DFT-r2SCAN predicts that MgAuAl₄ in No. 12 has a volume per atom of 16.8 A^3/atom.

AM05 gives Lu₂AuCuGe₂ in No. 156 a volume per atom of 18.4 A^3/atom.

HISS+SOC gives CdHg2ZnS4 in Cm a volume per atom of 23.6 A^3/atom.

MS0 gives Be₃Hg₂ZnTe₆ in No. 156 a volume per atom of 27.2 A^3/atom.

mBEEF predicts that TaWIr₆ in No. 123 has a volume per atom of 14.1 A^3/atom.

r2SCAN-L gives InAsO₂ in No. 166 a volume per atom of 14.8 A^3/atom.

r2SCAN+SOC gives ZrTiSi in I4/mmm a volume per atom of 17.6 A^3/atom.

vdW-DF2 gives GaAl₂NP₂ in No. 44 (pressure: 6 GPa) a volume per atom of 17.0 A^3/atom.